{"compound": "LaCu6Au6", "space_group": "Immm", "method": "r²SCAN", "electric field gradient Vzz at La [×10²¹ V/m²]": 2.05, "asymmetry parameter of the electric field gradient at La": 0.48, "modulus of the lanthanum nuclear quadrupole coupling e²Qq/h [MHz]": 10.2, "frequency of the uppermost La NQR line [MHz]": 2.13}
{"compound": "Cu2CdMnS4", "space_group": "I-42m", "method": "r²SCAN", "electric field gradient Vzz at Mn [×10²¹ V/m²]": -1.91, "asymmetry parameter of the electric field gradient at Mn": 0.00, "modulus of the manganese nuclear quadrupole coupling e²Qq/h [MHz]": 15.2, "frequency of the uppermost Mn NQR line [MHz]": 4.56, "electric field gradient Vzz at S [×10²¹ V/m²]": -0.17, "asymmetry parameter of the electric field gradient at S": 0.09}
{"compound": "YZrTe3", "space_group": "C2/m", "method": "r²SCAN+rVV10", "electric field gradient Vzz at Y [×10²¹ V/m²]": 1.73, "asymmetry parameter of the electric field gradient at Y": 0.83, "electric field gradient Vzz at Zr [×10²¹ V/m²]": 1.74, "asymmetry parameter of the electric field gradient at Zr": 0.69, "modulus of the zirconium nuclear quadrupole coupling e²Qq/h [MHz]": 7.40, "frequency of the uppermost Zr NQR line [MHz]": 2.06}
{"compound": "Ta2Nb3O12", "space_group": "Pbcn", "method": "r²SCAN", "electric field gradient Vzz at Ta [×10²¹ V/m²]": 3.86, "asymmetry parameter of the electric field gradient at Ta": 0.32, "modulus of the tantalum nuclear quadrupole coupling e²Qq/h [MHz]": 296, "frequency of the uppermost Ta NQR line [MHz]": 62.7}
{"compound": "EuSb2F12", "space_group": "C2", "method": "r²SCAN+rVV10", "electric field gradient Vzz at Eu [×10²¹ V/m²]": -3.20, "asymmetry parameter of the electric field gradient at Eu": 0.36, "modulus of the europium nuclear quadrupole coupling e²Qq/h [MHz]": 69.8, "frequency of the uppermost Eu NQR line [MHz]": 20.4, "electric field gradient Vzz at Sb [×10²¹ V/m²]": 5.69, "asymmetry parameter of the electric field gradient at Sb": 0.24}
{"compound": "CsTiPo2", "space_group": "C2/c", "method": "r²SCAN+rVV10", "electric field gradient Vzz at Cs [×10²¹ V/m²]": 1.70, "asymmetry parameter of the electric field gradient at Cs": 0.70, "modulus of the cesium nuclear quadrupole coupling e²Qq/h [MHz]": 0.141, "frequency of the uppermost Cs NQR line [MHz]": 0.029, "electric field gradient Vzz at Ti [×10²¹ V/m²]": -3.02, "asymmetry parameter of the electric field gradient at Ti": 0.06}
{"compound": "HfSbSe4", "space_group": "C2/m", "method": "r²SCAN+rVV10", "electric field gradient Vzz at Hf [×10²¹ V/m²]": -2.47, "asymmetry parameter of the electric field gradient at Hf": 0.59, "modulus of the hafnium nuclear quadrupole coupling e²Qq/h [MHz]": 201, "frequency of the uppermost Hf NQR line [MHz]": 41.5, "electric field gradient Vzz at Sb [×10²¹ V/m²]": 4.46, "asymmetry parameter of the electric field gradient at Sb": 0.20}
{"compound": "CaPt3O4", "space_group": "Pm-3n", "method": "r²SCAN", "electric field gradient Vzz at Ca [×10²¹ V/m²]": 0.00, "electric field gradient Vzz at O [×10²¹ V/m²]": -13.8, "asymmetry parameter of the electric field gradient at O": 0.00, "modulus of the oxygen nuclear quadrupole coupling e²Qq/h [MHz]": 8.57, "frequency of the uppermost O NQR line [MHz]": 2.57}